We ran PBEsol+SOC on rhombohedral CaF6Mn in R-3m and found that its magnetic moment per atom is 0.37 μB per atom.

When NiAs-type PtSn (+1.5% biaxial strain parallel to (0001)) is calculated with DFT (PBEsol), the wavenumber of the lowest-lying optical phonon at the Brillouin zone centre (negative if imaginary) is 67.11 1/cm.

When HfNbN2 in P63/mmc is calculated with PET-MAD-S 1.6 (machine-learned potential), the V/N is 11.2 Å³ per atom.

We ran HISS on rhombohedral ordered Mg0.8Zn0.2Se in R3m ([1-100] axis strained uniaxially by +1.5%) and found that its calculated band gap E_g is 3.34 eV.

When monoclinic S2Se4TiZr2 in C2/m ((010) biaxial strain, ε_∥ = +2.25%, ε_⊥ = 0) is calculated with r2SCAN+D3(BJ) (remark: without LO-TO splitting), the highest Γ-point phonon frequency is 314 1/cm.

We ran r2SCAN meta-GGA on tetragonal ordered GeS0.5Se0.5 in I-42d and found that its ΔE_f is 0.13 eV atom⁻¹.

When rhombohedral Hf2PdSe3Te3 in R3 is calculated with revTPSS (remark: doubtful: it includes the strain energy of another functional's geometry), the ΔE_f is -0.81 eV atom⁻¹.

We ran r2SCAN meta-GGA on triclinic AgBaNaSSnTe3 in P1 and found that its effective mass of electrons is 0.52 m_e.

When PtSe in P42/mmc is calculated with HSE06 hybrid DFT, the V/N is 21.6 Å³ per atom.

When trigonal Ce2N2Te in P-3m1 is calculated with PET-OMat-S (machine-learned potential), the elastic modulus C44 is 55.55 GPa, the Poisson's ratio from the Hill-averaged bulk and shear moduli is 0.281, the longitudinal sound velocity v_l (polycrystalline) is 4.620 km s⁻¹, the v_t (polycrystal) is 2.550 km s⁻¹ and the Θ_D (elastic) is 309.4 K.

We ran DFT-LDA on 1T-Se2V and found that its magnetic moment per atom is 0.06 μB per atom.

When tetragonal CHf2N3Ti2 in P4mm is calculated with r2SCAN meta-GGA, the electronic DOS in a window of about ±0.2 eV centered on the Fermi energy is 0.303 states/eV per atom.

We ran HSE06 hybrid DFT on orthorhombic InO3Sb in Pna2_1 and found that its calculated E_g (direct) is 3.852 eV.

We ran DFT (PBEsol) on MgAuCuGa in F-43m and found that its calculated band gap E_g is 0.00 eV.

We ran HSE06 hybrid DFT on monoclinic LuS4Ta in C2/c and found that its wavenumber of the lowest-lying optical phonon at the Brillouin zone centre (negative if imaginary) is 69.63 1/cm.

When hexagonal N2SeZr2 in P6_3/mmc (+1% biaxial strain parallel to (0001)) is calculated with DFT (PBEsol), the calculated E_g (direct) is 1.415 eV.

When SbN2F5 in Immm is calculated with PBEsol+D3 (remark: doubtful: it relaxed to a cell whose proportions differ from the given one's by over 8%; without LO-TO splitting), the highest Γ-point phonon frequency is 2312 1/cm.

When tetragonal Ag3GaSr in I4mm is calculated with optB86b-vdW (remark: doubtful: it includes the strain energy of another functional's geometry), the ΔE_f is -0.23 eV atom⁻¹.

When CdZn5S4Se2 in P3m1 is calculated with DFT-LDA, the calculated E_g (direct) is 1.277 eV.

We ran AM05 on BeCdSn2Sb2As2 in Fmm2 (remark: doubtful: it includes the strain energy of another functional's geometry) and found that its ΔE_f is -0.02 eV atom⁻¹.

We ran r2SCAN meta-GGA on Ca4As2BrI in R-3m and found that its ε_s is 12.2.

We ran r2SCAN meta-GGA on cubic AgMg2Ni in Fm-3m (at the lattice parameters of Mg2PtAg) and found that its electronic DOS in a window of about ±0.2 eV centered on the Fermi energy is 0.435 states/eV per atom, its average Fermi velocity is 7.929 10⁵ m/s and its maximum local spin moment is 0.000 Bohr magnetons.

When trigonal As2CaMn2 in P-3m1 (+2% biaxial strain parallel to (0001)) is calculated with SevenNet-l3i5 (machine-learned potential) (remark: not the ground state), the strain energy is 4.754 meV/atom and the average in-plane stress (σ_xx + σ_yy)/2 (tensile > 0) is 1.832 GPa.

When monoclinic Mg3N4SnSr in Cm is calculated with r2SCAN meta-GGA (remark: without LO-TO splitting), the highest Γ-point phonon frequency is 714 1/cm.